Calculated properties

compound  space group  method  remark  energy of mixing from SrCdSbBr and BaCdSbBr in the R-3m structure [meV/atom]
ordered Ba0.75Sr0.25CdSbBr  Pm, No. 6  r2SCAN  doubtful: it includes the strain energy of another functional's geometry  -1.005
ordered Ba0.5Sr0.5CdSbBr  P2/m, No. 10  r2SCAN  doubtful: it includes the strain energy of another functional's geometry  -0.038